Q: What does DFT-PBE give for tetragonal ordered Hf0.5Zr0.5SiSe0.75S0.25 in I4mm, No. 107 (remark: doubtful)?
A: The GH is 62.15 GPa, the isotropic Young's modulus in the Voigt–Reuss–Hill (VRH) scheme is 147.2 GPa, the Poisson's ratio (Voigt–Reuss–Hill average) is 0.185, the polycrystalline longitudinal elastic wave velocity vl is 4.827 km s⁻¹, the transverse acoustic velocity vT in polycrystalline form is 3.002 km s⁻¹ and the θD from elastic constants is 372.6 K.

Task: estimate the MACE-MPA-0 (machine-learned potential) result for rhombohedral ordered Na0.5Li0.5NbO3 in R3, No. 146.
Answer: GH 32.56 GPa, isotropic Young's modulus in the Voigt–Reuss–Hill (VRH) scheme 84.29 GPa, elastic modulus C11 172.5 GPa, elastic modulus C12 76.34 GPa, elastic modulus C13 19.58 GPa and elastic modulus C33 92.05 GPa

Task: estimate the DFT (LDA) result for rhombohedral ordered Al0.5In0.5GaO3 in R3, No. 146.
Answer: GH 99.23 GPa, isotropic Young's modulus in the Voigt–Reuss–Hill (VRH) scheme 257.1 GPa, largest normal-mode wavenumber at the simulation cell's Brillouin-zone center 686.1 1/cm, E_mix (ref. InGaO3 and AlGaO3, both R-3) 23.32 meV per atom, Poisson's ratio (Voigt–Reuss–Hill average) 0.296 and polycrystalline longitudinal elastic wave velocity vl 7.345 km s⁻¹

Task: estimate the MACE-MPA-0 (machine-learned potential) result for monoclinic HfGeSi4N8 in Pm, No. 6.
Answer: GH 66.49 GPa, isotropic Young's modulus in the Voigt–Reuss–Hill (VRH) scheme 178.0 GPa, largest normal-mode wavenumber at the simulation cell's Brillouin-zone center 979.7 1/cm, E_mix (ref. GeSi2N4 and HfSi2N4, both Pm) 15.85 meV per atom, Poisson's ratio (Voigt–Reuss–Hill average) 0.339 and polycrystalline longitudinal elastic wave velocity vl 7.567 km s⁻¹

Q: What does PET-OMat-S (machine-learned potential) give for monoclinic RuCoSi2 in P21, No. 4?
A: The GH is 94.81 GPa and the isotropic Young's modulus in the Voigt–Reuss–Hill (VRH) scheme is 246.3 GPa.

Task: estimate the DFT-PBEsol result for tetragonal TiRuRhAl in P4mm, No. 99 (remark: doubtful: differences from other cells or methods may come from unequal k-meshes, smearings or other settings).
Answer: GH 108.4 GPa, isotropic Young's modulus in the Voigt–Reuss–Hill (VRH) scheme 279.4 GPa, elastic modulus C11 349.5 GPa, elastic modulus C12 176.4 GPa, elastic modulus C13 134.0 GPa and elastic modulus C33 401.3 GPa

Task: estimate the SevenNet-0 (machine-learned potential) result for monoclinic La8O8TeSSe2 in C2/m, No. 12.
Answer: GH 38.11 GPa, isotropic Young's modulus in the Voigt–Reuss–Hill (VRH) scheme 98.51 GPa, largest normal-mode wavenumber at the simulation cell's Brillouin-zone center 408.8 1/cm, E_mix (ref. La4O4SSe and La4O4TeSe, both P2/m) 10.27 meV per atom, Poisson's ratio (Voigt–Reuss–Hill average) 0.292 and polycrystalline longitudinal elastic wave velocity vl 4.615 km s⁻¹

Task: estimate the DFT-PBEsol result for orthorhombic TiWO5 in Pmn21, No. 31.
Answer: GH 53.64 GPa, isotropic Young's modulus in the Voigt–Reuss–Hill (VRH) scheme 144.0 GPa, Poisson's ratio (Voigt–Reuss–Hill average) 0.342, polycrystalline longitudinal elastic wave velocity vl 6.284 km s⁻¹ and transverse acoustic velocity vT in polycrystalline form 3.079 km s⁻¹

Q: What does PET-OMAD-S (machine-learned potential) give for rhombohedral Cs4SnTe3S in R3m, No. 160?
A: The GH is 5.21 GPa, the isotropic Young's modulus in the Voigt–Reuss–Hill (VRH) scheme is 13.43 GPa, the largest normal-mode wavenumber at the simulation cell's Brillouin-zone center is 333.7 1/cm, the E_mix (ref. Cs4SnS4 and Cs4SnTe4, both P-43m) is 11.39 meV per atom, the Poisson's ratio (Voigt–Reuss–Hill average) is 0.288 and the polycrystalline longitudinal elastic wave velocity vl is 2.015 km s⁻¹.

Task: estimate the PET-OMAD-S (machine-learned potential) result for CaHgAs in P-62m.
Answer: GH 9.75 GPa, isotropic Young's modulus in the Voigt–Reuss–Hill (VRH) scheme 27.54 GPa, elastic modulus C11 65.52 GPa, elastic modulus C12 57.43 GPa, elastic modulus C13 34.62 GPa and elastic modulus C33 87.67 GPa

Task: estimate the PET-OMAD-S+D3(BJ) (machine-learned potential) result for triclinic CaCdZn2Br8 in P-1, No. 2.
Answer: GH 12.77 GPa, isotropic Young's modulus in the Voigt–Reuss–Hill (VRH) scheme 32.88 GPa, largest normal-mode wavenumber at the simulation cell's Brillouin-zone center 241.7 1/cm, E_mix (ref. CdZnBr4 and CaZnBr4, both C2/m) 1.189 meV per atom and Poisson's ratio (Voigt–Reuss–Hill average) 0.288

Task: estimate the PET-OMAD-S (machine-learned potential) result for hexagonal TiMoN2 in P-6m2, No. 187.
Answer: GH 159.7 GPa, isotropic Young's modulus in the Voigt–Reuss–Hill (VRH) scheme 406.0 GPa, elastic modulus C11 505.8 GPa, elastic modulus C12 194.1 GPa, elastic modulus C13 183.1 GPa and elastic modulus C33 528.8 GPa

Task: estimate the MACE-MPA-0 (machine-learned potential) result for monoclinic ordered Hf0.25Zr0.25Ti0.5O2 in Pm, No. 6 (remark: doubtful).
Answer: GH 25.57 GPa, isotropic Young's modulus in the Voigt–Reuss–Hill (VRH) scheme 71.27 GPa, E_mix (ref. ZrTiO4 and HfTiO4, both Pmc21) -0.088 meV per atom, Poisson's ratio (Voigt–Reuss–Hill average) 0.393, polycrystalline longitudinal elastic wave velocity vl 6.417 km s⁻¹ and transverse acoustic velocity vT in polycrystalline form 2.690 km s⁻¹

Task: estimate the GFN1-xTB (tight binding) result for GaAl5P5As in Cm.
Answer: GH 36.67 GPa and isotropic Young's modulus in the Voigt–Reuss–Hill (VRH) scheme 93.37 GPa

Q: What does PET-OMat-S (machine-learned potential) give for TiCoPtAl in Pmmm?
A: The GH is 66.86 GPa, the isotropic Young's modulus in the Voigt–Reuss–Hill (VRH) scheme is 177.6 GPa and the Poisson's ratio (Voigt–Reuss–Hill average) is 0.329.

Task: estimate the MACE-MPA-0 (machine-learned potential) result for monoclinic ordered TiNiGe0.5Si0.5 in P21/m, No. 11.
Answer: GH 79.53 GPa, isotropic Young's modulus in the Voigt–Reuss–Hill (VRH) scheme 204.9 GPa, Poisson's ratio (Voigt–Reuss–Hill average) 0.288, polycrystalline longitudinal elastic wave velocity vl 6.489 km s⁻¹, transverse acoustic velocity vT in polycrystalline form 3.540 km s⁻¹ and θD from elastic constants 491.4 K

Q: What does DFT-PBE give for orthorhombic ordered Ta0.5Nb0.5P in Imm2, No. 44?
A: The GH is 112.8 GPa, the isotropic Young's modulus in the Voigt–Reuss–Hill (VRH) scheme is 284.3 GPa, the Poisson's ratio (Voigt–Reuss–Hill average) is 0.260, the polycrystalline longitudinal elastic wave velocity vl is 6.310 km s⁻¹, the transverse acoustic velocity vT in polycrystalline form is 3.592 km s⁻¹ and the θD from elastic constants is 472.3 K.

Q: What does DFT-PBEsol give for orthorhombic ordered In0.75Ga0.25As0.5Sb0.5 in Pmm2, No. 25 (remark: doubtful)?
A: The GH is 24.36 GPa, the isotropic Young's modulus in the Voigt–Reuss–Hill (VRH) scheme is 62.90 GPa, the Poisson's ratio (Voigt–Reuss–Hill average) is 0.291, the hardness (Vickers, empirical estimate) is 3.678 GPa, the polycrystalline longitudinal elastic wave velocity vl is 3.838 km s⁻¹ and the transverse acoustic velocity vT in polycrystalline form is 2.083 km s⁻¹.

Task: estimate the PET-MAD-S 1.6 (machine-learned potential) result for trigonal MgCd2SeTe2 in P3m1, No. 156.
Answer: GH 14.64 GPa, isotropic Young's modulus in the Voigt–Reuss–Hill (VRH) scheme 39.18 GPa, elastic modulus C11 63.23 GPa, elastic modulus C12 30.20 GPa, elastic modulus C13 26.88 GPa and elastic modulus C33 69.98 GPa

Q: What does PET-MAD-S 1.6 (machine-learned potential) give for rhombohedral PbSi2N4 in R3m, No. 160?
A: The GH is 106.7 GPa, the isotropic Young's modulus in the Voigt–Reuss–Hill (VRH) scheme is 262.6 GPa, the elastic modulus C11 is 391.8 GPa, the elastic modulus C12 is 126.8 GPa, the elastic modulus C13 is 57.87 GPa and the elastic modulus C33 is 251.4 GPa.

Q: What does MACE-MPA-0 (machine-learned potential) give for monoclinic FeCo2Ni5 in Pm, No. 6?
A: The GH is 98.22 GPa and the isotropic Young's modulus in the Voigt–Reuss–Hill (VRH) scheme is 253.5 GPa.

Q: What does PET-OMAD-S (machine-learned potential) give for Li6CuAl in P-6m2?
A: The GH is 7.67 GPa, the isotropic Young's modulus in the Voigt–Reuss–Hill (VRH) scheme is 20.88 GPa, the elastic modulus C11 is 34.96 GPa, the elastic modulus C12 is 28.45 GPa, the elastic modulus C13 is 9.53 GPa and the elastic modulus C33 is 61.70 GPa.

Task: estimate the PET-OMat-S (machine-learned potential) result for PdPtGeSi in Pmn21.
Answer: GH 53.03 GPa, isotropic Young's modulus in the Voigt–Reuss–Hill (VRH) scheme 141.7 GPa, largest normal-mode wavenumber at the simulation cell's Brillouin-zone center 354.5 1/cm and E_mix (ref. Pt2GeSi and Pd2GeSi, both Pmn21) -2.306 meV per atom

Q: What does rigid-ion Morse (force field) give for orthorhombic Ti2SnO6 in C222, No. 21?
A: The GH is 12.91 GPa, the isotropic Young's modulus in the Voigt–Reuss–Hill (VRH) scheme is 36.82 GPa and the largest normal-mode wavenumber at the simulation cell's Brillouin-zone center is 947.1 1/cm.